Computed values

| crystal | system | theory | remark | result |
|---|---|---|---|---|
| clean Ru(0001) | band of the umbrella of CH3 bonded to N (mixed with the antisymmetric deformation of CH3 bonded to N; 2 modes per cell) at the reacting site before the step NMe2* → NMe* + CH3* (earlier: NMe2 is adsorbed alone), computational cell 1.0 nm² in area | r²SCAN+rVV10 | not checked against measurements | per-cell infrared absorption intensity for light polarized normal to the surface 3.1 km/mol |
| Si | interstitial Cu atom complexed with a substitutional Sn dopant (Cu_i–Sn_Si), charge 0, spin 1/2, about C2v symmetry, nucleus: Si with 4 Si at 2.36 Å, 4.71 Å from the atom with the most spin, mean of 2 alike | r²SCAN on HSE06 geometries | probably depends on the cell's size; the isotropic part lacks core polarization | ²⁹Si isotropic hyperfine coupling constant -28.0 MHz; anisotropic part b of the silicon-29 hyperfine interaction (where A∥ = a + 2b) -0.44 MHz |
| Mn in place of Ti paired with a vacancy of O at the head-to-tail 90° domain wall on (101) in tetragonal PbTiO3 | charge state 0, defect sites at (0.5, 0.5, 0.5) and (0.5, 0.5, 0) in the non-polar parent cell, 89 Å² of wall per defect | r²SCAN+rVV10 | not checked against measurements | trapping energy of the defect at the domain wall, positive if attractive 0.316 eV; absolute value of the defect energy difference between the two domains 0.030 eV |
| reaction Rh(EtCp)(cod)* → Rh(cyclo[C(CHCH3)CHCHCHCH])(cod)* + H* on Rh(211) precovered with 1.1 (EtCp) per nm² | 1.78 nm² cell, cod: 1,5-cyclooctadiene | optB88-vdW//rev-vdW-DF2 | the same calculation in rev-vdW-DF2 missed its lab check on clean surfaces' barriers | Ea,app (from the gas-phase reactant) -1.88 eV; ETS(covered) − ETS(clean), both relative to the gas phase 0.71 eV |